First-principles data

[HSE06] +2 charge state of a peroxide created by self-trapping of holes in a-Ga-Zn-O (Ga-to-Zn ratio of 5 to 1), on atoms within a few Å of an O site at the top of the valence band, originally bonded to Ga at 1.83 Å, Ga at 1.84 Å, Zn at 2.01 Å, Fermi level at the conduction band minimum, against the perfect film (remark: a learned potential made the glass; not checked against measurements, and a related check on crystals missed; one site in one model): formation energy in charge state +2 = 5.31 eV
[HISS] F_O defect in a-In-Ga-Zn-O with a cation ratio of In:Ga:Zn = 1:4:1, at an O site originally bonded to Ga at 1.90 Å, Ga at 1.90 Å, Ga at 1.92 Å, Fermi level at the conduction band minimum, against ½F2 and ½O2 (remark: a learned potential made the glass; not checked against measurements; one site in one model; may include the glass's own relaxation; includes a lasting rearrangement of the glass): formation energy in charge state -1 = 0.09 eV
[RPBE//rev-vdW-DF2] atomic H adsorbed on Mo(110) precovered with 14.3 O per nm², 1.12 nm² cell (remark: the same calculation in rev-vdW-DF2 missed its lab check on clean surfaces; the layer rearranges into a higher form than its reference, and a lower one may exist; an adsorbed atom has sunk below the surface; the search may have missed a lower arrangement of the layer): formation energy E_f with respect to gaseous H2 = 1.52 eV, coverage-induced change in adsorption energy from the clean surface (positive if weaker) = 2.10 eV
[optB88-vdW//rev-vdW-DF2] CoO(CH2CHCH2)/Co(0001) adsorption system (remark: the same calculation in rev-vdW-DF2 missed its lab check): formation energy relative to Co(s), CH4(g), H2O(g) and H2(g) = 2.53 eV
[r2SCAN+rVV10//rev-vdW-DF2] AlH2Cp adsorbed on Al/Ir-terminated IrAl(110) (remark: the same calculation in rev-vdW-DF2 missed its lab check; a bond is so stretched that an adsorbate may be little more than its pieces): formation energy (against AlH2Cp(g)) = -4.72 eV, formation energy referenced to solid Al and gas-phase CH4 and H2 = 2.69 eV
[optB88-vdW//rev-vdW-DF2] adsorbed TaNF2 species on the N-terminated (10-11) facet of ε-phase TaN (remark: the same calculation in rev-vdW-DF2 missed its lab check): formation energy relative to Ta(s), HF(g), NH3(g) and H2(g) = -5.66 eV
[HISS] an N vacancy near the interface of Si3N4 on the polar faces of Al0.25Ga0.75N, 3.7 Å into the amorphous Si3N4 from interface 2, the N face, (000-1), of Al0.25Ga0.75N against Si3N4, at a site bonded to 3 Si, Fermi level at the VBM of Al0.25Ga0.75N, against N2 molecules (remark: one site in one model; not checked against measurements): defect formation energy in charge state +2 = -0.91 eV, defect formation energy in charge state +1 = -0.13 eV
[r2SCAN] an As vacancy near the interface of Al2O3 on cation-terminated In0.5Ga0.5As(001), 1.9 Å into the In0.5Ga0.5As from interface 2, the lower cation-terminated (001) face of In0.5Ga0.5As against Al2O3, at a site bonded to 2 Ga + 2 In, Fermi level at the VBM of In0.5Ga0.5As, against grey As (remark: one site in one model; the defect moves or rebonds away from this site; includes a wider rearrangement of the stack; not checked against measurements): defect formation energy in charge state -3 = 4.59 eV
[r2SCAN+rVV10//rev-vdW-DF2] Ir(hfac) adsorbed on Ir(111), hfac: hexafluoroacetylacetonate (remark: the same calculation in rev-vdW-DF2 missed its lab check): energy of formation from Ir(s), H2O(g), CH4(g), HF(g) and H2(g) = 10.54 eV
[r2SCAN+rVV10//rev-vdW-DF2] Sc(MeCp) adsorbed on Al/Sc-terminated Al3Sc(111) (remark: the same calculation in rev-vdW-DF2 missed its lab check): formation energy referenced to solid Sc and gas-phase CH4 and H2 = 4.53 eV
[rev-vdW-DF2] CCHCHCCO adsorbed on Rh(211) (remark: this method missed its lab check): E_form (ref. CH4(g), H2O(g), H2(g)) = 5.27 eV
[r2SCAN] one added water molecule (whole or as two hydroxyls) in amorphous In-Zn oxide (In:Zn = 1:5), at a site beside a void where it rests at charge 0 as two hydroxyls, with O bonded to Zn at 1.94 Å, Zn at 1.98 Å, Zn at 2.30 Å, and O bonded to Zn at 1.97 Å, Zn at 2.16 Å, Zn at 2.22 Å, Fermi level at the conduction band minimum, against water vapour (remark: a learned potential made the glass; not checked against measurements, and a related check on crystals missed; without dispersion; one site in one model): formation energy in charge state 0 = -0.94 eV